additional palladium atom in the amorphous Ru70Ta30 matrix, optimized from starting points in the largest free-volume pockets, avg. over sites by DFT-r2SCAN (remark: not checked against measurements; a learned potential made the glass; some hops end in hardly any well) => solution energy at the transition state of the lowest-barrier hop (bulk Pd reference) 2.08 eV
hydroxyl-covered monoclinic HfO2(-111) with OH densities of 2.3 nm⁻² (terminal) and 2.3 nm⁻² (bridging), Cl atom (bonded to W; accepting an H bond from O; one of 2 alike) of intact adsorbed WCl6, areal coverage of 0.76 per square nanometer by r2SCAN+rVV10 (remark: at best metastable, as a reacted form is lower; a bond of the surface opens) => chlorine–tungsten bond length 2.34 Å, H···A distance as acceptor A in O–H···A 2.32 Å, height h above the top non-H atom of the adsorbate-free slab 1.8 Å